First-principles data

r2SCAN meta-GGA predicts that a near-interfacial C_i defect in the SiO2-on-4H-SiC(11-20) structure (amorphous SiO2 side of interface 2, depth 4.6 Å, bound to 1 O and 1 Si in the +2 charge state, 1 O and 2 Si in the -2 state) (remark: one site in one model; includes a wider rearrangement of the stack; not converged with the cell's size; the same calculation in HSE06 missed its lab check) has a 0/-1 trap level above the valence band edge of 4H-SiC of 2.12 eV.